DFT results

compound & case & method & remark & result \\
\hline
an isolated pair of neutral K and Re atoms & lowest electronic state found, relative to the separate atoms & scalar-relativistic r²SCAN & not checked against measurements; lacks spin-orbit coupling, which matters here & two-body interaction energy at 1.6 Å separation 11.47 eV; two-body interaction energy at 1.8 Å separation 5.208 eV; two-body interaction energy at 2 Å separation 2.747 eV; two-body interaction energy at 2.2 Å separation 1.269 eV; two-body interaction energy at 2.4 Å separation 0.410 eV; two-body interaction energy at 2.6 Å separation -0.097 eV \\
isolated neutral Ru–Ir atom pair & most stable electronic state found, E = 0 for the dissociated atoms & scalar-relativistic r²SCAN & not checked against measurements; lacks spin-orbit coupling, which matters here & two-body interaction energy at 1.8 Å separation -0.484 eV; two-body interaction energy at 2 Å separation -3.341 eV \\
isolated neutral Ge–Bi atom pair & most stable electronic state found, E = 0 for the dissociated atoms & scalar-relativistic Hartree-Fock & not checked against measurements & two-body interaction energy at 0.8 Å separation 600.2 eV; two-body interaction energy at 0.9 Å separation 369.6 eV; two-body interaction energy at 1 Å separation 229.8 eV \\
an isolated pair of neutral Ge and La atoms & lowest electronic state found, relative to the separate atoms & scalar-relativistic Hartree-Fock & not checked against measurements & two-body interaction energy at 0.7 Å separation 854.6 eV; two-body interaction energy at 0.8 Å separation 517.1 eV; two-body interaction energy at 0.9 Å separation 320.5 eV; two-body interaction energy at 1 Å separation 207.9 eV; two-body interaction energy at 1.1 Å separation 139.9 eV; two-body interaction energy at 1.2 Å separation 95.75 eV \\
isolated neutral Br–Ag atom pair & most stable electronic state found, E = 0 for the dissociated atoms & scalar-relativistic ωB97M-V & not checked against measurements & two-body interaction energy at 2.2 Å separation -2.714 eV \\
an isolated pair of neutral Te and Tl atoms & lowest electronic state found, relative to the separate atoms & scalar-relativistic PBE0 & not checked against measurements & two-body interaction energy at 0.4 Å separation 9001.5 eV; two-body interaction energy at 0.45 Å separation 6316.4 eV; two-body interaction energy at 0.5 Å separation 4591.4 eV; two-body interaction energy at 0.6 Å separation 2587.7 eV; two-body interaction energy at 0.7 Å separation 1505.5 eV; two-body interaction energy at 0.8 Å separation 911.8 eV \\
an isolated pair of neutral P and Ga atoms & lowest electronic state found, relative to the separate atoms & scalar-relativistic LDA & not checked against measurements & two-body interaction energy at 1.8 Å separation -1.488 eV; two-body interaction energy at 2 Å separation -2.519 eV \\
isolated neutral Mn–Lu atom pair & most stable electronic state found, E = 0 for the dissociated atoms & scalar-relativistic MP2 & not checked against measurements; far from CCSD(T), as second order isn't enough & two-body interaction energy at 1.2 Å separation 37.46 eV; two-body interaction energy at 1.3 Å separation 20.18 eV; two-body interaction energy at 1.4 Å separation 10.18 eV; two-body interaction energy at 1.5 Å separation 5.317 eV \\
isolated neutral Na–Hg atom pair & most stable electronic state found, E = 0 for the dissociated atoms & scalar-relativistic CCSD(T) & not checked against measurements & two-body interaction energy at 1.2 Å separation 50.35 eV; two-body interaction energy at 1.3 Å separation 33.49 eV; two-body interaction energy at 1.4 Å separation 22.59 eV; two-body interaction energy at 1.5 Å separation 15.49 eV; two-body interaction energy at 1.6 Å separation 10.77 eV; two-body interaction energy at 1.8 Å separation 5.359 eV \\
an isolated pair of neutral Ar and Fe atoms & lowest electronic state found, relative to the separate atoms & scalar-relativistic ωB97M-V & not checked against measurements & two-body interaction energy at 1.1 Å separation 46.22 eV; two-body interaction energy at 1.2 Å separation 31.08 eV; two-body interaction energy at 1.3 Å separation 20.97 eV; two-body interaction energy at 1.4 Å separation 14.19 eV; two-body interaction energy at 1.5 Å separation 9.705 eV; two-body interaction energy at 1.6 Å separation 6.737 eV \\
isolated neutral Co–Zr atom pair & most stable electronic state found, E = 0 for the dissociated atoms & scalar-relativistic r²SCAN & not checked against measurements & two-body interaction energy at 0.6 Å separation 969.2 eV; two-body interaction energy at 0.7 Å separation 529.8 eV; two-body interaction energy at 0.8 Å separation 291.5 eV \\
isolated neutral Se–Hf atom pair & most stable electronic state found, E = 0 for the dissociated atoms & scalar-relativistic LDA & not checked against measurements & two-body interaction energy at 0.8 Å separation 489.5 eV; two-body interaction energy at 0.9 Å separation 300.2 eV \\
isolated neutral S–Re atom pair & most stable electronic state found, E = 0 for the dissociated atoms & scalar-relativistic ωB97M-V & not checked against measurements & two-body interaction energy at 0.6 Å separation 909.9 eV; two-body interaction energy at 0.7 Å separation 537.4 eV; two-body interaction energy at 0.8 Å separation 328.5 eV; two-body interaction energy at 0.9 Å separation 202.2 eV \\
isolated neutral N–Sn atom pair & most stable electronic state found, E = 0 for the dissociated atoms & scalar-relativistic Hartree-Fock & not checked against measurements & two-body interaction energy at 1.6 Å separation 2.562 eV; two-body interaction energy at 1.8 Å separation 0.542 eV \\
an isolated pair of neutral I and Re atoms & lowest electronic state found, relative to the separate atoms & scalar-relativistic Hartree-Fock & not checked against measurements & two-body interaction energy at 0.9 Å separation 504.9 eV; two-body interaction energy at 1 Å separation 325.4 eV; two-body interaction energy at 1.1 Å separation 213.7 eV \\
isolated neutral Cr–Te atom pair & most stable electronic state found, E = 0 for the dissociated atoms & scalar-relativistic MP2 & not checked against measurements & two-body interaction energy at 1.6 Å separation 12.60 eV; two-body interaction energy at 1.8 Å separation 3.977 eV; two-body interaction energy at 2 Å separation 0.060 eV; two-body interaction energy at 2.2 Å separation -1.514 eV \\
isolated neutral F–Mo atom pair & most stable electronic state found, E = 0 for the dissociated atoms & scalar-relativistic CCSD(T) & not checked against measurements & two-body interaction energy at 0.7 Å separation 234.1 eV; two-body interaction energy at 0.8 Å separation 132.1 eV; two-body interaction energy at 0.9 Å separation 76.81 eV; two-body interaction energy at 1 Å separation 45.57 eV; two-body interaction energy at 1.1 Å separation 26.56 eV; two-body interaction energy at 1.2 Å separation 14.56 eV \\
isolated neutral He–Ta atom pair & most stable electronic state found, E = 0 for the dissociated atoms & scalar-relativistic r²SCAN & not checked against measurements & two-body interaction energy at 0.35 Å separation 664.2 eV; two-body interaction energy at 0.4 Å separation 469.7 eV; two-body interaction energy at 0.45 Å separation 339.0 eV; two-body interaction energy at 0.5 Å separation 248.7 eV \\
isolated neutral Na–Pt atom pair & most stable electronic state found, E = 0 for the dissociated atoms & scalar-relativistic PBE0 & not checked against measurements; lacks spin-orbit coupling, which matters here & two-body interaction energy at 1.5 Å separation 9.554 eV; two-body interaction energy at 1.6 Å separation 5.767 eV; two-body interaction energy at 1.8 Å separation 1.681 eV; two-body interaction energy at 2 Å separation -0.420 eV; two-body interaction energy at 2.2 Å separation -1.598 eV \\
isolated neutral Ne–Ga atom pair & most stable electronic state found, E = 0 for the dissociated atoms & scalar-relativistic CCSD(T) & not checked against measurements & two-body interaction energy at 0.15 Å separation 10392.2 eV; two-body interaction energy at 0.2 Å separation 5947.2 eV; two-body interaction energy at 0.25 Å separation 3799.7 eV; two-body interaction energy at 0.3 Å separation 2512.7 eV; two-body interaction energy at 0.35 Å separation 1693.4 eV; two-body interaction energy at 0.4 Å separation 1177.2 eV \\
an isolated pair of neutral Ge and Kr atoms & lowest electronic state found, relative to the separate atoms & scalar-relativistic Hartree-Fock & not checked against measurements & two-body interaction energy at 2 Å separation 3.790 eV; two-body interaction energy at 2.2 Å separation 1.977 eV; two-body interaction energy at 2.4 Å separation 1.048 eV; two-body interaction energy at 2.6 Å separation 0.559 eV; two-body interaction energy at 2.8 Å separation 0.298 eV \\
an isolated pair of neutral Au atoms & lowest electronic state found, relative to the separate atoms & scalar-relativistic PBE0 & not checked against measurements & two-body interaction energy at 1.6 Å separation 24.91 eV; two-body interaction energy at 1.8 Å separation 8.534 eV; two-body interaction energy at 2 Å separation 1.544 eV; two-body interaction energy at 2.2 Å separation -1.188 eV; two-body interaction energy at 2.4 Å separation -2.026 eV \\
isolated neutral He–La atom pair & most stable electronic state found, E = 0 for the dissociated atoms & scalar-relativistic PBE0 & not checked against measurements & two-body interaction energy at 2.4 Å separation 0.206 eV; two-body interaction energy at 2.6 Å separation 0.149 eV; two-body interaction energy at 2.8 Å separation 0.117 eV; two-body interaction energy at 3 Å separation 0.091 eV; two-body interaction energy at 3.25 Å separation 0.063 eV \\
an isolated pair of neutral Li and Ar atoms & lowest electronic state found, relative to the separate atoms & scalar-relativistic Hartree-Fock & not checked against measurements & two-body interaction energy at 0.25 Å separation 913.4 eV; two-body interaction energy at 0.3 Å separation 635.2 eV; two-body interaction energy at 0.35 Å separation 451.1 eV; two-body interaction energy at 0.4 Å separation 326.7 eV; two-body interaction energy at 0.45 Å separation 241.6 eV; two-body interaction energy at 0.5 Å separation 182.7 eV \\